We ran r²SCAN+rVV10 on the etch step Cl2(g) → Cl (on a further Si) + Cl (on a further Si and its neighbour Si), with the surface's Si-Si parted (the first reaction of Cl2 near the C-Si dimer bond of (*Si)2(*SiCl)CCl; C in place of the reacting Si atom) on Si(100)-(2×1), with one Cl on each dimer atom (1.18 nm² cell) (remark: its k-points omit Γ, so the gap may be too wide) and found that its HOMO level of the slab before the etch step (E_vac = 0) is -6.22 eV and its position of the slab's lowest empty level prior to reaction, with the vacuum level set to zero is -4.77 eV.

We ran r²SCAN+rVV10 on the reaction Si-O-H* + InMe3 → Si-O-InMe2* + CH4 (next cycle's ligand exchange; following O-H* + SiCl4 → O-SiCl3* + HCl and then O-SiCl3* + H2O → O-SiCl2(OH)* + HCl and then O-SiCl2(OH)* + H2O → O-SiCl(OH)2* + HCl and then O-SiCl(OH)2* + H2O → O-Si(OH)3* + HCl; the grafted Si is bonded to one O of the surface) on α-cristobalite SiO2(101) at a hydroxyl coverage of 4.9 nm⁻² (one OH per silanol Si) (1.63 nm² cell) and found that its E_HOMO (slab, vs. vacuum, before reaction) is -7.95 eV, its slab ε_LUMO referenced to the vacuum level (before reaction) is -1.39 eV and its Δμ⊥ per cell (TS minus unreacted surface, positive toward vacuum) is -0.02 e Å.